With r²SCAN+D3(BJ), we obtain for Br1 I3 O2 Y4 (Cm, monoclinic) (remark: doubtful: the gap is so narrow that the bands may be crossed or inverted) a calculated bandgap of 0.02 eV.
With PBEsol, we obtain for a (110) film of AuSn (about 15 Å thick, with Ni for the outermost Au) a calculated bandgap of 0.00 eV.